DFT results

At the HSE06+D3(BJ)-ATM level, In₂GaAlS₆ [R3] (R3 configuration, 50% heteroatomic pairs) (remark: doubtful: it includes the strain energy of another functional's geometry) shows a relative energy taking the R3 atomic ordering with 75% unlike-species pairs as zero of 1.368 meV atom⁻¹.